Calculated properties

Crystal	Space group	System	Functional	Remark	Result
Cu5NiCo	I4mm, No. 107	Al_Ni defect, 1 out of 5	PBEsol	-	density of electronic states g(E) within roughly 0.4 eV on either side of the Fermi level 0.598 states/eV per atom; spin polarisation of the electronic states near the Fermi level -39.53 %; cell spin magnetic moment 8.943 μB; maximum atom-resolved spin moment 1.602 μB
Ag2Pd3Sr	P6/mmm, No. 191	-	r2SCAN	-	density of electronic states g(E) within roughly 0.4 eV on either side of the Fermi level 0.355 states/eV per atom
Ni2Pt7	P-31m, No. 162	Fe_Ni defect, 1 out of 6	r2SCAN+rVV10	-	density of electronic states g(E) within roughly 0.4 eV on either side of the Fermi level 0.865 states/eV per atom; spin polarisation of the electronic states near the Fermi level -28.31 %; cell spin magnetic moment 15.55 μB; maximum atom-resolved spin moment 3.563 μB
Mg2VO4	Fd-3m	Nb substituting for V, 1 in 4	vdW-DF2	-	density of electronic states g(E) within roughly 0.4 eV on either side of the Fermi level 0.285 states/eV per atom; spin polarisation of the electronic states near the Fermi level 98.74 %; cell spin magnetic moment 4 μB; maximum atom-resolved spin moment 1.238 μB
Ru2MoNb3	P4/mmm, No. 123	neutral Ru_Nb defect (14-fold site), 24 atoms per supercell	rMS-RPBEl	-	density of electronic states g(E) within roughly 0.4 eV on either side of the Fermi level 0.810 states/eV per atom
AlFeSi	I4mm, No. 107	neutral Fe_Si defect, 27 atoms per supercell	r2SCAN	-	density of electronic states g(E) within roughly 0.4 eV on either side of the Fermi level 0.215 states/eV per atom; spin polarisation of the electronic states near the Fermi level -3.49 %; cell spin magnetic moment 11.01 μB; maximum atom-resolved spin moment 2.637 μB
Mo3RuCo2Si3	P3m1	-	HSE06	-	density of electronic states g(E) within roughly 0.4 eV on either side of the Fermi level 0.372 states/eV per atom
AgPt4	R-3m, No. 166	neutral V_Pt defect (next to 12 Pt), 35 atoms per supercell	PBEsol	-	density of electronic states g(E) within roughly 0.4 eV on either side of the Fermi level 1.127 states/eV per atom
TaHfVC3	P3m1, No. 156	neutral Ta_V defect, 24 atoms per supercell	PBEsol	-	density of electronic states g(E) within roughly 0.4 eV on either side of the Fermi level 0.324 states/eV per atom
NbHf8C6	C2/m, No. 12	-	HSE06	-	density of electronic states g(E) within roughly 0.4 eV on either side of the Fermi level 0.380 states/eV per atom
pyrochlore Ru2Ca2O7	-	-	PBEsol	doubtful: the cells may be in different spin or electronic states, so their differences needn't come from the stated change	density of electronic states g(E) within roughly 0.4 eV on either side of the Fermi level 0.648 states/eV per atom
ordered Nb2BSn0.5Ge0.5	P-6m2, No. 187	neutral Sn_Ge defect, 32 atoms per supercell	PBEsol	-	density of electronic states g(E) within roughly 0.4 eV on either side of the Fermi level 0.455 states/eV per atom
SnNiCuAg	Ama2, No. 40	-	vdW-DF-cx	-	density of electronic states g(E) within roughly 0.4 eV on either side of the Fermi level 0.444 states/eV per atom
InCu3Ba	I4mm, No. 107	-	r2SCAN	-	density of electronic states g(E) within roughly 0.4 eV on either side of the Fermi level 0.452 states/eV per atom
Al7In6	R-3m, No. 166	-	mBEEF	doubtful	density of electronic states g(E) within roughly 0.4 eV on either side of the Fermi level 0.380 states/eV per atom
Ti4C2SbP	P-6m2, No. 187	neutral V_P defect, 32 atoms per supercell	AM05	-	density of electronic states g(E) within roughly 0.4 eV on either side of the Fermi level 0.562 states/eV per atom
BaPtZn	P63/mmc	neutral Zn vacancy, 24-atom cell	r2SCAN	doubtful	density of electronic states g(E) within roughly 0.4 eV on either side of the Fermi level 0.398 states/eV per atom
Hf3Ru4Fe	P4/mmm	-	OFR2	-	density of electronic states g(E) within roughly 0.4 eV on either side of the Fermi level 0.388 states/eV per atom; spin polarisation of the electronic states near the Fermi level 7.39 %; maximum atom-resolved spin moment 3.201 μB
GaTa5Si2	I4/mcm, No. 140	neutral V_Ga defect, 32 atoms per supercell	PBEsol	-	density of electronic states g(E) within roughly 0.4 eV on either side of the Fermi level 0.448 states/eV per atom
NiAs-type scandium monotelluride	-	Mg_Sc defect, 12.5% Mg substitution	r2SCAN	-	density of electronic states g(E) within roughly 0.4 eV on either side of the Fermi level 0.660 states/eV per atom
Ga2Ru2LaB	P4/mmm, No. 123	neutral Ga_B defect, 24 atoms per supercell	MS-B86bl	-	density of electronic states g(E) within roughly 0.4 eV on either side of the Fermi level 0.317 states/eV per atom
Al2RuSc3	P4/mmm, No. 123	Fe_Ru defect, 1 out of 4	SOGGA	-	density of electronic states g(E) within roughly 0.4 eV on either side of the Fermi level 0.415 states/eV per atom
InCuNiHf	F-43m, No. 216	-	HSE06	-	density of electronic states g(E) within roughly 0.4 eV on either side of the Fermi level 0.271 states/eV per atom
U3As4	I-43d, No. 220	neutral V_U defect, 28 atoms per supercell	PBEsol	-	density of electronic states g(E) within roughly 0.4 eV on either side of the Fermi level 1.958 states/eV per atom; spin polarisation of the electronic states near the Fermi level 69.90 %; cell spin magnetic moment 17.93 μB; maximum atom-resolved spin moment 1.591 μB